Computed values

Compound & Case & Method & Remark & Result \\
\hline
the aqueous cleavage of the Hf-O bond of Hf(OH)3-OHf(OH)3 (a cluster model of HfO2) by NH2OH (by its O) & 3 further explicit waters, etchant at 1 mol/L, a path on which the metal first binds the new group & LC-ωPBE-D3(BJ)/SMD//B3LYP-D4 & this method missed its lab check; includes the metal's uptake of water; the metal may hold too few waters; forms with a further bridge, which can be much lower, were left out & relative Gibbs energy of TS1 (Hf-O formation, 25 °C, separated reactants taken as zero) -69.8 kJ mol⁻¹; ΔG(separated reactants → intermediate) at 25 °C, with the bond still intact and a new ligand other than water on the metal -118.2 kJ mol⁻¹; ΔG‡(TS2) with respect to the separated reactants for Hf–O bond scission at 25 °C -65.2 kJ mol⁻¹; free energy of the product complex with respect to the isolated reactants at 25 °C -84.1 kJ mol⁻¹ \\
O vacancy with 2 F atoms added near the interface between orthorhombic HfO2(100) and amorphous SiO2 & 0.3 Å deep in the o-phase HfO2, relative to interface 1 & hybrid DFT (HSE06) & one site in one model; includes a wider rearrangement of the stack; not checked against measurements & Eb relative to 2 free F atoms (positive if bound), at fixed charge q = +1 8.65 eV \\